DFT results

We ran r2SCAN+rVV10 with HSE06 band edges on B4C(010) [Cm] on BaAgSb(10-12) [P6_3/mmc] and found that its valence-band edge of B4C above that of BaAgSb is -1.93 eV and its conduction-band edge of B4C above that of BaAgSb is 1.50 eV.

We ran r2SCAN+rVV10 with HSE06 band edges on R-3c ScBO3(10-14) on P42/mnm MgF2(100) and found that its valence-band edge of ScBO3 above that of MgF2 is 3.16 eV and its conduction-band edge of ScBO3 above that of MgF2 is -0.15 eV.